Simulation summary

Within harmonic transition-state theory on RPBE//rev-vdW-DF2, the reaction Ru(CH2CHCHCH2)(PhEt)* → Ru(CH2CHCHCH)(PhEt)* + H* on Ru(10-11) (PhEt: ethylbenzene) (remark: an adsorbate's ring lies on the surface, and has nearly left its metal) is found to have a log10 of the forward rate constant in s⁻¹ (200 °C) of 10.0, a log10 of the forward rate constant in s⁻¹ (300 °C) of 10.5 and a log10 of the forward rate constant in s⁻¹ (400 °C) of 10.9.